MACE-MPA-0 (machine-learned potential) predicts that EuCaMn4P4 (P2/m) (-1.6% biaxial strain in the (001) plane) has an E$_{strained}$ − E$_{unstrained}$ of 4.308 meV per atom and a mean biaxial stress (tension positive) of -2.582 GPa.